When an In atom (bonded to 5 O; to 6 O without the defect; 3.88 Å from the defect) at an O vacancy (charge +2; the missing O was bonded to 1 In and 2 Ga; nearest metals Ga at 1.7 Å, Ga at 2.2 Å, In at 2.3 Å, Zn at 3.1 Å and In at 3.3 Å) in amorphous In-Ga-Zn oxide (In:Ga:Zn = 2:1:1) is calculated with LAK on r²SCAN geometries (remark: such values missed their lab check, which had only other elements; a learned potential made the glass; includes a lasting rearrangement of the glass; the sign means little, as η is near 1), the ¹¹⁵In C_Q is 278 MHz.
When an In atom (bonded to 5 O at 2.04 to 2.33 Å) in amorphous In-Zn oxide (In:Zn = 2:1) (defect-free, quenched sample 3) is calculated with LAK on r²SCAN geometries (remark: such values missed their lab check, which had only other elements; a learned potential made the glass), the ¹¹⁵In C_Q is -237 MHz.
We ran DFT-r2SCAN on an In atom (bonded to 5 O; 2.95 Å from the defect) at an O vacancy holding one H (charge -1; as H on metal; the missing O was bonded to 3 In and 1 Zn; nearest metals In at 2.1 Å, Zn at 2.3 Å, In at 2.4 Å, In at 2.4 Å and In at 3.1 Å) in amorphous In-Ga-Zn oxide (In:Ga:Zn = 1:3:6) (remark: such values missed their lab check, which had only other elements; a learned potential made the glass; it may ionize in a larger cell; metals trap two of the electrons, and in HSE06 such forms are almost never as stable as charge +1) and found that its ¹¹⁵In C_Q is 156 MHz and its asymmetry parameter η of the electric field gradient tensor is 0.86.
When an In atom (bonded to 6 O; 3.59 Å from the defect) at an O vacancy with one H 3.8 Å away (charge -1; as H on metal; the missing O was bonded to 1 Ga and 2 Zn; the metals nearest to the vacant site are In at 1.6 Å, In at 1.8 Å, Zn at 1.9 Å, Zn at 3.5 Å and In at 3.6 Å) in amorphous 5:1:3 indium-gallium-zinc oxide is calculated with HSE06 on r²SCAN geometries (remark: such values missed their lab check, which had only other elements; a learned potential made the glass; it may ionize in a larger cell; metals trap two of the electrons, and in HSE06 such forms are almost never as stable as charge +1), the ¹¹⁵In C_Q is -237 MHz.
We ran DFT-r2SCAN on an In atom (bonded to 6 O; 3.30 Å from the defect) at interstitial H (charge -1; as a hydroxyl; nearest metals Ga at 2.3 Å, In at 2.7 Å, In at 2.8 Å, In at 2.9 Å and In at 3.1 Å) in indium gallium oxide (amorphous, 3 In per 1 Ga) (remark: such values missed their lab check, which had only other elements; a learned potential made the glass; metals trap two of the electrons, and in HSE06 such forms are almost never as stable as charge +1; includes a lasting rearrangement of the glass) and found that its ¹¹⁵In C_Q is 233 MHz and its asymmetry parameter η of the electric field gradient tensor is 0.83.
We ran r²SCAN with semicore states on an In atom (bonded to 6 O at 2.12 to 2.36 Å) in amorphous 2:3:1 indium-gallium-zinc oxide (quenched sample no. 3, free of defects) (remark: such values missed their lab check, which had only other elements; a learned potential made the glass) and found that its ¹¹⁵In C_Q is 236 MHz.
We ran LAK on r²SCAN geometries on an In atom (bonded to 5 O; 3.25 Å from the defect) at an O vacancy (charge +2; the missing O was bonded to 2 Ga and 1 Zn; nearest metals Ga at 2.0 Å, Zn at 2.2 Å, Ga at 2.2 Å, Ga at 2.9 Å and Ga at 2.9 Å) in amorphous 1:3:2 indium-gallium-zinc oxide (remark: such values missed their lab check, which had only other elements; a learned potential made the glass) and found that its ¹¹⁵In C_Q is -357 MHz.
When an In atom (bonded to 5 O at 2.06 to 2.35 Å) in amorphous In-Ga oxide (In:Ga = 1:1) (defect-free, quenched sample 5) is calculated with r²SCAN with semicore states (remark: such values missed their lab check, which had only other elements; a learned potential made the glass), the ¹¹⁵In C_Q is 147 MHz.
When an In atom (bonded to 5 O at 2.06 to 2.21 Å) in indium zinc oxide (amorphous, 1 In per 5 Zn) (quenched sample no. 6, free of defects) is calculated with r²SCAN with semicore states (remark: such values missed their lab check, which had only other elements; a learned potential made the glass; the sign means little, as η is near 1), the ¹¹⁵In C_Q is 192 MHz.
We ran DFT-r2SCAN on an In atom (bonded to 6 O; 3.53 Å from the defect) at an O vacancy (charge +2; the missing O was bonded to 2 In and 1 Ga; nearest metals In at 2.0 Å, Ga at 2.1 Å, Ga at 2.5 Å, In at 2.7 Å and Ga at 3.3 Å) in amorphous InGaZnO₄ quenched at 3 K/ps (remark: such values missed their lab check, which had only other elements; a learned potential made the glass) and found that its ¹¹⁵In C_Q is -111 MHz and its asymmetry parameter η of the electric field gradient tensor is 0.45.
When an In atom (with a share of the trapped electrons; neighbours O at 2.12, 2.13, 2.14 and 2.29 Å; nearest metal Ga at 2.64 Å; 1.69 Å from the defect) at an O vacancy (charge 0; the missing O was bonded to 2 In, 1 Ga and 1 Zn; nearest metals In at 1.7 Å, Ga at 1.8 Å, In at 2.7 Å, Zn at 2.7 Å and Ga at 3.6 Å) in amorphous In-Ga-Zn oxide (In:Ga:Zn = 3:1:2) is calculated with LAK on r²SCAN geometries (remark: such values missed their lab check, which had only other elements; a learned potential made the glass), the ¹¹⁵In C_Q is -176 MHz and the asymmetry parameter η of the electric field gradient tensor is 0.79.
When an In atom (bonded to 6 O; 3.68 Å from the defect) at interstitial H (charge -1; as a hydroxyl; nearest metals Zn at 2.5 Å, In at 2.5 Å, Zn at 2.6 Å, In at 2.7 Å and Zn at 2.7 Å) in indium zinc oxide (amorphous, 1 In per 3 Zn) is calculated with LAK on r²SCAN geometries (remark: such values missed their lab check, which had only other elements; a learned potential made the glass; it may ionize in a larger cell; metals trap two of the electrons, and in HSE06 such forms are almost never as stable as charge +1), the ¹¹⁵In C_Q is 130 MHz.
When an In atom (with a share of the trapped electrons; neighbours O at 2.15, 2.15, 2.23, 2.25 and 2.33 Å; nearest metal In at 3.07 Å; 2.63 Å from the defect) at interstitial H (charge -1; as a hydroxyl; nearest metals In at 2.6 Å, In at 2.6 Å, Ga at 2.8 Å, Ga at 2.9 Å and In at 2.9 Å) in indium gallium oxide (amorphous, 2 In per 1 Ga) is calculated with LAK on r²SCAN geometries (remark: such values missed their lab check, which had only other elements; a learned potential made the glass; it may ionize in a larger cell; metals trap two of the electrons, and in HSE06 such forms are almost never as stable as charge +1; includes a lasting rearrangement of the glass), the ¹¹⁵In C_Q is 146 MHz and the asymmetry parameter η of the electric field gradient tensor is 0.42.
We ran HSE06 on r²SCAN geometries on an In atom (bonded to 6 O; 3.57 Å from the defect) at an O vacancy (charge +2; the missing O was bonded to 2 In and 1 Ga; nearest metals Ga at 1.7 Å, In at 2.1 Å, In at 2.3 Å, In at 3.2 Å and Ga at 3.3 Å) in amorphous 3:1:1 indium-gallium-zinc oxide (remark: such values missed their lab check, which had only other elements; a learned potential made the glass; the sign means little, as η is near 1) and found that its ¹¹⁵In C_Q is 225 MHz.
When an In atom (bonded to 6 O at 2.08 to 2.27 Å) in amorphous 2:1:3 indium-gallium-zinc oxide (quenched sample no. 5, free of defects) is calculated with LAK on r²SCAN geometries (remark: such values missed their lab check, which had only other elements; a learned potential made the glass), the ¹¹⁵In C_Q is 197 MHz.
We ran LAK on r²SCAN geometries on an In atom (bonded to 6 O; to 5 O without the defect; 2.85 Å from the defect) at an O vacancy (charge +2; the missing O was bonded to 3 In and 1 Ga; nearest metals In at 2.3 Å, In at 2.3 Å, Ga at 2.5 Å, In at 2.9 Å and Ga at 3.6 Å) in indium gallium oxide (amorphous, 1 In per 2 Ga) (remark: such values missed their lab check, which had only other elements; a learned potential made the glass; includes a lasting rearrangement of the glass) and found that its ¹¹⁵In C_Q is 223 MHz.
When an In atom (bonded to 6 O at 2.09 to 2.39 Å) in glassy In₂O₃ (quenched sample no. 5, free of defects) is calculated with r²SCAN with semicore states (remark: such values missed their lab check, which had only other elements; a learned potential made the glass), the ¹¹⁵In C_Q is -189 MHz.
We ran HSE06 on r²SCAN geometries on an In atom (bonded to 6 O; to 5 O without the defect; 3.84 Å from the defect) at an O vacancy holding one H (charge +1; as H on metal; the missing O was bonded to 2 In and 1 Ga; nearest metals Ga at 2.0 Å, In at 2.3 Å, In at 2.7 Å, Zn at 3.7 Å and Ga at 3.8 Å) in amorphous 10:1:1 indium-gallium-zinc oxide (remark: such values missed their lab check, which had only other elements; a learned potential made the glass) and found that its ¹¹⁵In C_Q is 270 MHz.
When an In atom (bonded to 5 O; 3.33 Å from the defect) at an O vacancy holding two H (charge 0; as two H on metals; the missing O was bonded to 3 In; nearest metals In at 1.9 Å, In at 2.3 Å, In at 2.4 Å, Zn at 3.2 Å and Zn at 3.3 Å) in indium zinc oxide (amorphous, 1 In per 1 Zn) is calculated with HSE06 on r²SCAN geometries (remark: such values missed their lab check, which had only other elements; a learned potential made the glass; includes a lasting rearrangement of the glass), the ¹¹⁵In C_Q is 164 MHz.
When an In atom (bonded to 6 O; 2.77 Å from the defect) at an O vacancy with one H 2.6 Å away (charge -1; as H on metal; the missing O was bonded to 1 In and 2 Ga; the metals nearest to the vacant site are Ga at 1.4 Å, In at 1.9 Å, Ga at 2.1 Å, Zn at 3.1 Å and Ga at 3.4 Å) in amorphous 1:4:1 indium-gallium-zinc oxide is calculated with HSE06 on r²SCAN geometries (remark: such values missed their lab check, which had only other elements; a learned potential made the glass; metals trap two of the electrons, and in HSE06 such forms are almost never as stable as charge +1), the ¹¹⁵In C_Q is 175 MHz.
When an In atom (bonded to 5 O; 2.69 Å from the defect) at interstitial H (charge -1; as a hydroxyl; nearest metals Zn at 2.3 Å, Zn at 2.6 Å, In at 2.7 Å, In at 2.7 Å and In at 3.0 Å) in indium zinc oxide (amorphous, 5 In per 1 Zn) is calculated with LAK on r²SCAN geometries (remark: such values missed their lab check, which had only other elements; a learned potential made the glass; it may ionize in a larger cell; metals trap two of the electrons, and in HSE06 such forms are almost never as stable as charge +1; includes a lasting rearrangement of the glass), the ¹¹⁵In C_Q is 262 MHz.
When an In atom (neighbours O at 2.07, 2.08, 2.08, 2.10 and 2.63 Å; nearest metal Ga at 2.97 Å; 2.81 Å from the defect) at interstitial H (charge +1; as a hydroxyl; nearest metals Ga at 2.3 Å, Ga at 2.4 Å, In at 2.8 Å, Ga at 2.9 Å and In at 3.0 Å) in amorphous 1:2:1 indium-gallium-zinc oxide is calculated with HSE06 on r²SCAN geometries (remark: such values missed their lab check, which had only other elements; a learned potential made the glass; includes a lasting rearrangement of the glass), the ¹¹⁵In C_Q is -252 MHz and the asymmetry parameter η of the electric field gradient tensor is 0.32.
We ran HSE06 on r²SCAN geometries on an In atom (bonded to 6 O; 3.06 Å from the defect) at interstitial H (charge +1; as a hydroxyl; nearest metals Zn at 2.5 Å, Zn at 2.5 Å, Zn at 2.5 Å, Zn at 2.6 Å and Zn at 2.8 Å) in amorphous 5:1:6 indium-gallium-zinc oxide (remark: such values missed their lab check, which had only other elements; a learned potential made the glass; includes a lasting rearrangement of the glass; the sign means little, as η is near 1) and found that its ¹¹⁵In C_Q is 230 MHz.
When an In atom (bonded to 5 O at 2.10 to 2.17 Å) in amorphous 1:1:2 indium-gallium-zinc oxide (quenched sample no. 8, free of defects) is calculated with LAK on r²SCAN geometries (remark: such values missed their lab check, which had only other elements; a learned potential made the glass), the ¹¹⁵In C_Q is 153 MHz.
When an In atom (bonded to 6 O; 3.89 Å from the defect) at an O vacancy with one H 3.2 Å away (charge -1; as H on metal; the missing O was bonded to 2 In, 1 Ga and 1 Zn; the metals nearest to the vacant site are Ga at 1.5 Å, In at 1.9 Å, In at 2.1 Å, Ga at 3.7 Å and In at 3.8 Å) in amorphous 4:1:1 indium-gallium-zinc oxide is calculated with DFT-r2SCAN (remark: such values missed their lab check, which had only other elements; a learned potential made the glass; it may ionize in a larger cell; metals trap two of the electrons, and in HSE06 such forms are almost never as stable as charge +1; includes a lasting rearrangement of the glass), the ¹¹⁵In C_Q is 195 MHz and the asymmetry parameter η of the electric field gradient tensor is 0.58.
We ran LAK on r²SCAN geometries on an In atom (bonded to 6 O; to 5 O without the defect; 3.28 Å from the defect) at an O vacancy holding one H (charge +1; as H on metal; the missing O was bonded to 1 In and 2 Ga; nearest metals Ga at 1.7 Å, In at 2.1 Å, Ga at 2.3 Å, Ga at 3.2 Å and Ga at 3.4 Å) in amorphous In-Ga oxide (In:Ga = 1:5) (remark: such values missed their lab check, which had only other elements; a learned potential made the glass) and found that its ¹¹⁵In C_Q is 149 MHz.
When an In atom (bonded to 5 O; 3.75 Å from the defect) at an O vacancy with one H 2.3 Å away (charge -1; as H on metal; the missing O was bonded to 2 In and 1 Zn; the metals nearest to the vacant site are In at 1.6 Å, In at 1.8 Å, Zn at 2.3 Å, Zn at 2.8 Å and Zn at 3.3 Å) in amorphous 2:1:2 indium-gallium-zinc oxide is calculated with DFT-r2SCAN (remark: such values missed their lab check, which had only other elements; a learned potential made the glass; metals trap two of the electrons, and in HSE06 such forms are almost never as stable as charge +1), the ¹¹⁵In C_Q is 167 MHz and the asymmetry parameter η of the electric field gradient tensor is 0.09.
When an In atom (with a share of the trapped electrons; neighbours O at 2.17, 2.19, 2.26, 2.29 and 2.35 Å; nearest metal In at 2.95 Å; 2.68 Å from the defect) at interstitial H (charge -1; as a hydroxyl; nearest metals Ga at 2.4 Å, Ga at 2.5 Å, Zn at 2.5 Å, In at 2.7 Å and In at 2.7 Å) in amorphous In-Ga-Zn oxide (In:Ga:Zn = 3:2:1) is calculated with LAK on r²SCAN geometries (remark: such values missed their lab check, which had only other elements; a learned potential made the glass; it may ionize in a larger cell; metals trap two of the electrons, and in HSE06 such forms are almost never as stable as charge +1), the ¹¹⁵In C_Q is 133 MHz and the asymmetry parameter η of the electric field gradient tensor is 0.12.
When an In atom (bonded to 5 O and 1 H; to 5 O without the defect; 2.18 Å from the defect) at interstitial H (charge -1; as H on metal; nearest metals Zn at 1.6 Å, In at 2.2 Å, Zn at 2.4 Å, Zn at 3.1 Å and In at 3.3 Å) in indium zinc oxide (amorphous, 1 In per 2 Zn) is calculated with HSE06 on r²SCAN geometries (remark: such values missed their lab check, which had only other elements; a learned potential made the glass; usually not the lowest form at this charge), the ¹¹⁵In C_Q is 328 MHz.